Simulation summary

Crystal & Space group & Case & Theory & Remark & Substitution energy E$_{sub}$ [eV] \\
\hline
RbAu3Si & R3 & As substituting for Si, 1 in 7 & MS0 & doubtful: it includes the strain energy of another functional's geometry & -0.12 \\
Mg$_3$MoO$_6$ & R3 & antimony substitutional on magnesium (site 1 of 3), 1 in 21 & r2SCAN+D3(BJ)-ATM & - & 4.53 \\